Computed values

* Ge vacancy defect near the (001) Ge/GeO₂ interface, 0.9 Å into the Ge from interface 1, at a site bonded to 2 Ge + 2 O: hybrid DFT (HSE06) (remark: one site in one model; one charge is only metastable; the defect moves or rebonds away from this site; includes a wider rearrangement of the stack; the carrier is trapped on other atoms nearby; not converged with the cell's size; this method missed its lab check) (0/-1) charge transition level above the Ge VBM 1.05 eV, (0/-1) charge transition level below the CBM of Ge -0.39 eV, (0/-1) charge transition level above the a-GeO₂ VBM 4.60 eV, CTL (0/-1) depth below the a-GeO₂ CBM 0.58 eV
* O vacancy close to the Ge(001)/HfO₂ interface, 0.4 Å into the amorphous HfO2 from interface 1, the upper (001) face of Ge against HfO2, at a site bonded to 2 Ge + 1 Hf: TASK (remark: one site in one model; one charge is only metastable; a nearby site is lower; a lower state of another sort isn't counted; includes a wider rearrangement of the stack; a lower structure may be missing; a broken-symmetry spin state; the same calculation in HSE06 missed its lab check) (+2/0) charge transition level above the Ge VBM -0.40 eV
* oxygen vacancy with added fluorine near the interface between Al₂O₃ and (001) germanium, located 0.4 Å into the amorphous Al₂O₃ film from interface 1, the upper (001) germanium surface: DFT (r2SCAN) (remark: one site in one model; a metastable level in HSE06; includes a wider rearrangement of the stack; its depth differs with its charge; the same calculation in HSE06 missed its lab check) (0/-1) charge transition level above the Ge VBM 0.12 eV
* interface-near V_Ge in pseudomorphically strained Ge on Si(001), depth 3.6 Å in Ge (interface 1), site coordinated by 4 Ge: DFT (r2SCAN) (remark: one site in one model; one charge is only metastable; the same calculation in HSE06 missed its lab check) (0/-1) charge transition level above the Ge VBM -0.13 eV